Calculated properties

We ran DFT-LDA on the P$_\text{S}$ defect (site 2 of 3) in TiMn$_{2}$S$_{6}$ (P$\bar{3}$m1) (1 in 24) (remark: doubtful: it includes the strain energy of another functional's geometry) and found that its ΔE$_{sub}$ is 1.3 eV.
We ran OFR2 on Ba substituting for Sr in SrGaSi (I41md) (1 in 10) (remark: doubtful: it includes the strain energy of another functional's geometry) and found that its ΔE$_{sub}$ is 0.2 eV.
When the Al$_\text{Pt}$ defect in Sc$_{4}$RhPt$_{2}$Pd (R$\bar{3}$m) (1 in 8) is calculated with HSE, the ΔE$_{sub}$ is 1.8 eV.
When the As$_\text{Bi}$ defect in BiInS$_{3}$ (Pnma) (1 in 8) is calculated with vdW-DF-cx (remark: doubtful: it includes the strain energy of another functional's geometry), the ΔE$_{sub}$ is 0.8 eV.
We ran r²SCAN on the Cu$_\text{Ni}$ defect in ScMnNi$_{4}$ (F$\bar{4}$3m) (1 in 16) and found that its ΔE$_{sub}$ is 0.3 eV.
When the Nb$_\text{V}$ defect (site 2 of 2) in V$_{3}$Mo$_{8}$ (C2/m) (1 in 9) is calculated with HSE (remark: doubtful: it includes the strain energy of another functional's geometry), the ΔE$_{sub}$ is 0.2 eV.
When Ag substituting for Pt in MgPt2In (P4/mmm) (1 in 16) is calculated with HSE (remark: doubtful: it includes the strain energy of another functional's geometry), the ΔE$_{sub}$ is 1.7 eV.
We ran PET-OMat-S (machine-learned potential) on the Ge$_\text{Si}$ defect in Cu$_{4}$NiSi$_{2}$S$_{7}$ (P1) (1 in 4) and found that its ΔE$_{sub}$ is 0.7 eV.
We ran PET-MAD-S 1.6 (machine-learned potential) on the Pd$_\text{Cu}$ defect in CuAuSn (I4/mmm) (1 in 10) and found that its ΔE$_{sub}$ is -0.7 eV.
When N substituting for C in Ge3SiC (C2/m) (1 in 6) is calculated with GGA-PBEsol, the ΔE$_{sub}$ is -1.0 eV.
We ran DFT-LDA on the Se$_\text{Bi}$ defect in anti-K2NiF4-type Ca$_{4}$Bi$_{2}$O (1 in 10) (remark: doubtful: it includes the strain energy of another functional's geometry) and found that its ΔE$_{sub}$ is -0.7 eV.
We ran DFT-LDA on the Cl$_\text{Se}$ defect in Ga$_{2}$SeTe$_{2}$ (Cc) (1 in 6) (remark: doubtful: it includes the strain energy of another functional's geometry) and found that its ΔE$_{sub}$ is -0.2 eV.
We ran HSE on the Fe$_\text{Ru}$ defect in C54 RuAl$_{2}$ (1 in 16) and found that its ΔE$_{sub}$ is 3.0 eV.
When the Li$_\text{Pd}$ defect (14-fold site) in Pd$_{5}$AuIn$_{3}$ (P6$_{3}$/mcm) (1 in 20) is calculated with r2SCAN+SOC (remark: doubtful: it includes the strain energy of another functional's geometry), the ΔE$_{sub}$ is -0.1 eV.
We ran vdW-DF on the Rh$_\text{Co}$ defect (6-fold site) in Co$_{2}$Al$_{5}$ (P6$_{3}$/mmc) (1 in 8) (remark: doubtful: it includes the strain energy of another functional's geometry) and found that its ΔE$_{sub}$ is -0.6 eV.
We ran HSE on the Ge$_\text{Si}$ defect in Fe$_{5}$B$_{2}$Si (Fmmm) (1 in 4) (remark: doubtful: it includes the strain energy of another functional's geometry) and found that its ΔE$_{sub}$ is 0.7 eV.
When the Pb$_\text{Ga}$ defect (9-fold site) in SrPt$_{6}$Ga$_{4}$ (P$\bar{6}$m2) (1 in 12) is calculated with r2SCAN+SOC, the ΔE$_{sub}$ is 2.5 eV.
We ran GGA-PBEsol on the Ag$_\text{Zn}$ defect (site 2 of 3) in Ca$_{2}$Pt$_{3}$PdZn$_{4}$ (C222) (1 in 12) (remark: doubtful: it relaxed to a cell whose proportions differ from the given one's by over 8%) and found that its ΔE$_{sub}$ is 0.8 eV.
When Bi substituting for Cr (site 2 of 2) in RbCrCl3 (C2/c) (1 in 8) is calculated with HSE (remark: not the ground state), the ΔE$_{sub}$ is 2.7 eV.
We ran MACE-MPA-0 (machine-learned potential) on Mn substituting for Ru (next to 11 Cu and 1 Ru) in Ru3Cu8 (C2/m) (1 in 9) and found that its ΔE$_{sub}$ is -1.0 eV.
When the Nb$_\text{W}$ defect (next to 3 Se and 3 Te) in TaW$_{3}$Se$_{6}$Te$_{2}$ (P$\bar{6}$m2) (1 in 9) is calculated with r2SCAN+rVV10, the ΔE$_{sub}$ is -1.1 eV.
When the Hf$_\text{In}$ defect (site 2 of 2) in monoclinic indium orthovanadate (C2/m) (1 in 4) is calculated with HSE (remark: doubtful: it includes the strain energy of another functional's geometry), the ΔE$_{sub}$ is -4.9 eV.
We ran r2SCAN+D3(BJ) on Sb substituting for Te (site 1 of 4) in In8Te4Se3S (P3m1) (1 in 12) and found that its ΔE$_{sub}$ is 1.5 eV.
We ran MACE-MPA-0 (machine-learned potential) on the Zn$_\text{Al}$ defect (8-fold site) in Y$_{3}$ScAl$_{4}$ (P4/mmm) (1 in 16) and found that its ΔE$_{sub}$ is 0.0 eV.
We ran r²SCAN on Pt substituting for Ir in RhIrB2O6 (R-3) (1 in 4) and found that its ΔE$_{sub}$ is 1.5 eV.
We ran rVV10 on the Sn$_\text{Sb}$ defect (site 2 of 3) in BiSb$_{3}$Se$_{4}$Te$_{2}$ (P1) (1 in 9) and found that its ΔE$_{sub}$ is -0.2 eV.
We ran optPBE-vdW on the Fe$_\text{Rh}$ defect (10-fold site) in YRh$_{4}$Ga$_{6}$ (P$\bar{6}$m2) (1 in 12) (remark: doubtful: it includes the strain energy of another functional's geometry) and found that its ΔE$_{sub}$ is 1.5 eV.
When La substituting for V in B2 VRu (Pm-3m) (1 in 16) is calculated with MACE-MPA-0 (machine-learned potential), the ΔE$_{sub}$ is 2.1 eV.
When the Si$_\text{C}$ defect in MoMnGaC (P6$_{3}$mc) (1 in 8) is calculated with MACE-MPA-0 (machine-learned potential), the ΔE$_{sub}$ is 1.4 eV.
When the Zr$_\text{Nb}$ defect (next to 12 Al) in Ti$_{3}$Nb$_{3}$Al$_{10}$ (Cmmm) (1 in 6) is calculated with GGA-PBEsol, the ΔE$_{sub}$ is -0.6 eV.
We ran HSE on the Ge$_\text{Si}$ defect (4-fold site) in Zr$_{2}$NiSi$_{2}$ (C2/m) (1 in 12) and found that its ΔE$_{sub}$ is 0.3 eV.
We ran r2SCAN+D3(BJ)-ATM+SOC on Zn substituting for Al (next to 8 Al and 4 Rh) in Rh2Al5 (P63/mmc) (1 in 20) (remark: doubtful: it includes the strain energy of another functional's geometry) and found that its ΔE$_{sub}$ is 0.6 eV.